Calculated properties

Formula & Space group & Functional & Mixing energy relative to Cd$_6$S$_5$Se and Cd$_6$Te$_5$Se in the Cm structure [meV per atom] \\
\hline
Cd$_6$TeS$_4$Se & Cm, no. 8 & DFT-PBEsol & 17.91 \\